Simulation summary

| formula | space group | method | remark | orientationally averaged electronic relative permittivity ε_r,∞ | orientationally averaged refractive index in the long-wavelength limit |
|---|---|---|---|---|---|
| LuSb2O4Cl | P4/mmm | DFT-PBEsol | doubtful | 6.346 | 2.519 |
| Al5N3As2 | C2 | DFT-PBEsol | doubtful | 8.375 | 2.894 |